* Sc₄Ir₃ in R3̄m: AM05 (remark: doubtful: it includes the strain energy of another functional's geometry) formation energy from the elements -0.83 eV/atom
* CaCuCl₄ in I4/mcm: r²SCAN total magnetic moment per atom 0.17 μB per atom
* BiIn₅S₂Te₇ in Cm: rVV10 atomic volume 31.8 Å³ per atom
* C₃H₉Br₂IS in C2/c: BEEF-vdW (remark: doubtful) electron band mass 3.66 m₀
* Ta in Fm-3m: GGA-PBEsol density of states N(E) averaged over approximately EF ± 0.2 eV 1.208 states/eV per atom, average vF 5.731 10⁵ m/s
* ScHfPb in P4/nmm: r²SCAN density of states N(E) averaged over approximately EF ± 0.2 eV 0.506 states/eV per atom
* MnZn7 in R-3m: SevenNet-0 (machine-learned potential) elastic constant C44 8.88 GPa, Poisson's ratio νH in the Hill approximation 0.454, polycrystalline P-wave velocity 3.071 km/s, shear sound speed (polycrystalline) 0.890 km/s, elastic-constant Debye temperature TD 124.2 K
* Pd2CoNi4 in Imm2: EAM (force field) G_Hill 55.72 GPa, VRH-averaged elastic modulus E 149.4 GPa, Poisson's ratio νH in the Hill approximation 0.341, polycrystalline P-wave velocity 4.848 km/s, shear sound speed (polycrystalline) 2.382 km/s, elastic-constant Debye temperature TD 345.6 K
* BeCuGaSe₃ in Cc, -1% isotropic strain within the (001) plane: HSE computed minimum vertical band gap 2.262 eV, strain energy Es 2.129 meV atom⁻¹, average in-plane normal stress (+ tensile, − compressive) -1.698 GPa
* TaMnPd₆ in P4/mmm, external pressure of 10 GPa: r²SCAN density of states N(E) averaged over approximately EF ± 0.2 eV 0.281 states/eV per atom, near-EF spin polarization 19.62 %, max. atomic spin moment ms 4.295 μB, orbital contribution to the magnetic moment of the most magnetic element 0.010 μB
* KAl₆ in Pm3̄m: PET-OMAD-S (machine-learned potential) elastic constant C11 86.48 GPa, elastic constant C12 9.49 GPa, elastic constant C44 -2.36 GPa
* Rb₂LiAsF₆ in Fm3̄m, ε_[001] = -2.4%, uniaxial: TASK computed minimum vertical band gap 6.113 eV